We ran HSE06 ΔSCF on r²SCAN geometries on La on Zr's site next to P on Si's site in ZrSiO4 in I41/amd (charge -2, atom: P with 3 O at 1.56 to 1.58 Å and 1 Si at 2.30 Å, part of the defect) (remark: such values missed their lab check, which had only other elements) and found that its core-level P 2p binding-energy shift (relative to P on Si's site at charge +1) is -3.04 eV.
When a substitutional P impurity at the Si site next to a substitutional Y impurity at the Hf site (P_Si–Y_Hf) in zircon-type hafnium silicate (charge -2, atom: P with 3 O at 1.57 to 1.59 Å and 1 Si at 2.30 Å, part of the defect) is calculated with PBEsol ΔSCF on r²SCAN geometries (remark: such values missed their lab check, which had only other elements), the core-level P 2p binding-energy shift (relative to P on Si's site at charge +1) is -2.95 eV.
When a P-site vacancy next to a H interstitial defect (V_P–H_i) in zinc blende gallium phosphide in F-43m (charge 0, atom: P with 4 Ga at 2.37 to 2.41 Å, 3.7 Å from the defect) is calculated with PBEsol ΔSCF on r²SCAN geometries (remark: such values missed their lab check, which had only other elements; one k-point can split like atoms by about 0.3 eV), the core-level P 2p binding-energy shift (relative to the perfect crystal) is 0.09 eV.
When As on Si's site next to P on Si's site in 4H-SiC in P63mc (4H polytype, charge 0, on the Si site with 4 C at 1.88 to 1.89 Å and the Si site with 4 C at 1.89 to 1.90 Å, atom: P with 4 C at 1.67 to 1.94 Å, part of the defect) is calculated with HSE06 ΔSCF on r²SCAN geometries (remark: such values missed their lab check, which had only other elements), the core-level P 2p binding-energy shift (relative to P on Si's site at charge +1) is -1.33 eV.